First-principles data

compound  system  method  remark  result
amorphous gallium-zinc oxide (2:1 Ga:Zn)  O atom (bonded to 1 Ga and 2 Zn; 2.73 Å from the defect) at an O vacancy with two H 3.4 and 5.8 Å away (charge +2; as one H on metal and a hydroxyl; the missing O was bonded to 2 Ga and 1 Zn; the metals nearest to the vacant site are Ga at 1.7 Å, Ga at 2.0 Å, Zn at 2.2 Å, Ga at 3.3 Å and Zn at 3.4 Å)  HSE06 on r²SCAN geometries  such values missed their lab check; a learned potential made the glass; includes a lasting rearrangement of the glass  ¹⁷O C_Q 5.40 MHz
amorphous mixed oxide of indium, gallium and zinc in the atomic proportions 5:1:6  O atom (bonded to 2 In and 1 Zn; 1.52 Å from the defect) at interstitial H (charge +1; as a hydroxyl; nearest metals Zn at 2.2 Å, In at 2.5 Å, Zn at 2.5 Å, In at 2.5 Å and In at 2.6 Å)  DFT (r2SCAN)  such values missed their lab check; a learned potential made the glass  ¹⁷O C_Q 3.95 MHz; η (EFG) 0.25